| formula | space group | theory | mean distance from the Ta site to its 6 nearest neighbours [Å] |
|---|---|---|---|
| NaLiTaO2 | Cm | PBE | 2.216 |
| TaInSr2N4 | C2/m | PBE | 2.184 |
| TaHfSe4 | P2/m | PBE+D3(BJ) | 2.608 |
| TaZrSe2Te2 | P2/m | PBEsol | 2.665 |
| TaTiSe2Te2 | Pm | PBE | 2.706 |
| TiZr2TaO8 | C2/m | PBEsol | 1.997 |
| HfTa3O8 | C2/m | PBEsol | 2.041 |
| Ta2PAsS6 | Cm | PBE+D3(BJ) | 2.512 |
| TaCo2Li3O6 | C2/m | PBEsol | 2.006 |
| Hf2TaCN2 | Pm | PBEsol | 2.236 |
| Ta6CN5 | P2/m | r²SCAN | 2.212 |
| RuTiTa2O8 | P2/m | PBE | 2.020 |
| AgP2TaSe6 | C2 | PBE+D3(BJ) | 2.599 |
| WTaS4 | Cm | PBE+D3(BJ) | 2.450 |